[rev-vdW-DF2//r2SCAN+rVV10] amorphous HfO2 with 6.7 OH/nm², reaction O-H* + HfCp(NMe2)3 → O-Hf(C5H5)(NMe2)2* + HNMe2 (HfCp(NMe2)3 = (cyclopentadienyl)tris(dimethylamido)hafnium) at a full inhibitor layer of trimethoxy(phenyl)silane (bound by SiPh(OMe)3 + H* → SiC8H11O2* + CH4O; 2.5 per nm²), less one molecule per cell,, simulation cell cross-section 1.19 nm² (remark: not checked against measurements; a surface atom is drawn up, over an unknown barrier; one patch of a glass that a learned potential made; the reference layer relaxed to a lower form): E(adsorbed products) − E(separated reactants) = -0.43 eV, net reaction energy with reactants and products at infinite separation = -0.33 eV
[rev-vdW-DF2//r2SCAN+rVV10] α-cristobalite SiO2(101) with 4.9 Q³ silanols per nm², reaction O-H* + MoCl5 → O-MoCl4* + HCl at a full inhibitor layer of (dimethylamino)trimethylsilane (bound by SiMe3(NMe2) + H* → SiC3H9* + C2H7N; 2.5 per nm²), less one molecule per cell,, simulation cell cross-section 1.63 nm² (remark: not checked against measurements): E(adsorbed products) − E(separated reactants) = -0.31 eV, net reaction energy with reactants and products at infinite separation = -0.32 eV
[r2SCAN+rVV10] bare Ru(0001), reaction Ru(tmm)(CO)3 → Ru(tmm)(CO)2* + CO* (Ru(tmm)(CO)3 = tricarbonyl(trimethylenemethane)ruthenium) at a full inhibitor layer of FC6H4NH2 (bound by FC6H4NH2 → C6H5NF* + ½ H2; 2.5 per nm²), less one molecule per cell,, 1.57 nm² cell (remark: not checked against measurements): E(adsorbed products) − E(separated reactants) = -3.50 eV
[r2SCAN+rVV10] TiN(111) with a full monolayer of O at the next-layer N lattice sites and 1/3 ML H bonded to O, reaction O-H* + Hf(MeCp)2Me(OMe) → O-Hf(MeCp)2Me* + MeOH (Hf(MeCp)2Me(OMe) = methoxo(methyl)bis(methylcyclopentadienyl)hafnium), simulation cell cross-section 1.62 nm² (remark: not checked against measurements): E(adsorbed products) − E(separated reactants) = -0.50 eV, net reaction energy with reactants and products at infinite separation = 0.27 eV, overall energy change from isolated reactants to isolated products (with annealing of the surface) = 0.05 eV, by-product desorption energy = 0.78 eV
[optB88-vdW//r2SCAN+rVV10] bare W(110), reaction [C4H9S]* + WCl5 → Cl* + [C4H9S]WCl4 at a full inhibitor layer of butanethiol (bound by BuSH → C4H9S* + ½ H2; 6.1 per nm²), 1.48 nm² cell (remark: not checked against measurements): E(adsorbed products) − E(separated reactants) = 0.95 eV